Simulation summary

| Formula | Space group | System | Method | Remark | Result |
|---|---|---|---|---|---|
| Cd₂ZnSeS₂ | Cmc2₁ | - | r2SCAN | - | highest zone-centre vibration of the computed cell 304.9 cm⁻¹ |
| CuCoS₂ (copper cobalt sulfide) | P2₁/m | - | HSE06 | doubtful | highest zone-centre vibration of the computed cell 466.5 cm⁻¹ |
| Ba4SiGeO8 | Pmn21 | - | PBEsol | - | highest zone-centre vibration of the computed cell 889.1 cm⁻¹ |
| BaSr₂Pb₃Se₅S | P1 | - | HSE06 | - | highest zone-centre vibration of the computed cell 187.8 cm⁻¹; energy of mixing from BaSr2Pb3S6 and BaSr2Pb3Se6 in the C2/m structure 3.709 meV/atom |
| RaMg₂Se₃ (radium magnesium selenide) | Immm | - | PBEsol | - | highest zone-centre vibration of the computed cell 284.1 cm⁻¹ |
| Bi4TeSO12 | C222 | - | r2SCAN | - | highest zone-centre vibration of the computed cell 1050 cm⁻¹ |
| RbK₃Ag₄Se₄ (rubidium potassium silver selenide) | I4mm | - | r2SCAN | - | highest zone-centre vibration of the computed cell 149.9 cm⁻¹; energy of mixing from KAgSe and RbAgSe in the P4/nmm structure 2.295 meV/atom |
| Hg₂ZnSe₃ (mercury zinc selenide) | Imm2 | - | Stillinger-Weber (force field) | - | highest zone-centre vibration of the computed cell 306.9 cm⁻¹ |
| La₂C₂SO | Cm | - | r2SCAN | - | highest zone-centre vibration of the computed cell 1897 cm⁻¹ |
| Ga₃PO₇ | R3m | - | r2SCAN | - | highest zone-centre vibration of the computed cell 1137 cm⁻¹ |
| SnSi₃O₈ | P3 | - | PBEsol | - | highest zone-centre vibration of the computed cell 1202 cm⁻¹ |
| intermetallic MnMoCo₂ | P4/mmm | - | MACE-MPA-0 (machine-learned potential) | - | highest zone-centre vibration of the computed cell 219.2 cm⁻¹ |
| RbSnInBr₂Cl₄ | C2 | - | PET-MAD-S 1.6 (machine-learned potential) | doubtful: it relaxed to a cell whose proportions differ from the given one's by over 8% | highest zone-centre vibration of the computed cell 243.5 cm⁻¹; energy of mixing from RbSnInCl6 and RbSnInBr6 in the P312 structure -5.237 meV/atom |
| SrPbBr₂Cl₂ | P4̄m2 | - | PBEsol | - | highest zone-centre vibration of the computed cell 162.8 cm⁻¹ |
| Ga2SiO5 | Pnnm | - | r2SCAN | - | highest zone-centre vibration of the computed cell 1064 cm⁻¹ |
| scheelite-type SrWO₄ | - | - | PBEsol | - | highest zone-centre vibration of the computed cell 914.6 cm⁻¹ |
| CsRbN₃I | P42₁2 | - | r2SCAN | - | highest zone-centre vibration of the computed cell 2100 cm⁻¹; energy of mixing from Rb2N3I and Cs2N3I in the P4/mbm structure 6.673 meV/atom |
| GaSiTe | C2/m | - | rVV10 | - | highest zone-centre vibration of the computed cell 434.9 cm⁻¹ |
| CuGaSeTe | I2₁2₁2₁ | - | PBEsol | - | highest zone-centre vibration of the computed cell 221.1 cm⁻¹ |
| MnGa₂S₃O | P1 | - | HSE06 | - | highest zone-centre vibration of the computed cell 607.9 cm⁻¹; energy of mixing from MnGa2S4 and MnGa2O4 in the I-4 structure 29.17 meV/atom |
| Mn4BC | I422 | - | PET-OMat-S (machine-learned potential) | - | highest zone-centre vibration of the computed cell 616.0 cm⁻¹ |
| Zn₂Cd₂SeS₂Te | Cm | - | HSE06 | - | highest zone-centre vibration of the computed cell 278.8 cm⁻¹; energy of mixing from Zn4SeS2Te and Cd4SeS2Te in the Cm structure 3.115 meV/atom |
| CsTlCu₂Br₂Cl₂ | C2 | - | PET-OMAD-S (machine-learned potential) | - | highest zone-centre vibration of the computed cell 388.8 cm⁻¹; energy of mixing from CsTlCu2Cl4 and CsTlCu2Br4 in the I222 structure 2.198 meV/atom |
| Ca₃GeO | Imma | in the unit cell of Ca₃SiO | HSE06 | - | highest zone-centre vibration of the computed cell 387.7 cm⁻¹ |
| chalcopyrite AgGaTe₂ | - | - | r2SCAN | - | highest zone-centre vibration of the computed cell 200.6 cm⁻¹ |
| Na3Ca3P2Sb | P-62m | - | PBEsol | - | highest zone-centre vibration of the computed cell 247.3 cm⁻¹ |
| TiAl3-type NbGa₃ | - | - | MACE-MPA-0 (machine-learned potential) | - | highest zone-centre vibration of the computed cell 240.8 cm⁻¹ |
| Ba₃Sr₃O₂S₄ | Cm | - | Hartree-Fock | - | highest zone-centre vibration of the computed cell 347.5 cm⁻¹ |
| SrCa₂P₂ (strontium calcium phosphide) | P3̄m1 | - | PBEsol | - | highest zone-centre vibration of the computed cell 267.5 cm⁻¹ |
| Cs3KBeBi2 | R3m | - | HSE06 | - | highest zone-centre vibration of the computed cell 652.2 cm⁻¹; energy of mixing from Cs4BeBi2 and K4BeBi2 in the R-3m structure 13.35 meV/atom |
| LaYO₂Se | I4mm | - | r²SCAN+D3(BJ) | - | highest zone-centre vibration of the computed cell 601.7 cm⁻¹ |
| GeO | P2₁3 | - | r2SCAN | - | highest zone-centre vibration of the computed cell 464.2 cm⁻¹ |